Calculated properties

According to PBE0-D3(BJ)//ωB97X-D3(BJ), the gas-phase dissociation SnH2Ph → SnH2 + Ph (remark: not checked against measurements) has a bond dissociation energy at 0 K of 2.17 eV.
At the r²SCAN-D4//ωB97X-D3(BJ) level, the gas-phase dissociation Ir(iPr-amd)(CO)2 → Ir(iPr-amd)(CO) + CO (iPr-amd: N,N'-diisopropylacetamidinato) (remark: not checked against measurements) shows a bond dissociation energy at 0 K of 3.14 eV.